Calculated properties

Compound  Symmetry  Theory  Remark  Energy of mixing from ZrTiSn and HfTiSn in the P-62m structure [meV/atom]
HfZr2Ti3Sn3 intermetallic  Amm2  HSE06  doubtful: it includes the strain energy of another functional's geometry  -0.108